First-principles data

bare (110)-oriented molybdenum surface, surface Mo atom (bonded to 10 Mo, and to Cl of the adsorbate; level with the adsorbate-free surface's top heavy atom; one of 3 alike) beside the adsorbed product of the step SiH2Cl* → SiH2* + Cl* (earlier: SiH2Cl2 dissociates at its bond to Cl), 0.89 nm⁻² coverage by r2SCAN ΔSCF on r2SCAN+rVV10 geometries (remark: its lab check passed, but had no case like this; the product may have lower forms) -> Fermi-referenced Mo 3d5/2 XPS binding energy calibrated to a single measured peak 227.77 eV, Mo 3d5/2 BE shift from the substrate signal -0.12 eV, initial-state contribution to the Mo 3d5/2 core-level shift relative to the substrate peak 0.02 eV, Mo 3d5/2 final-state shift vs. the substrate line -0.14 eV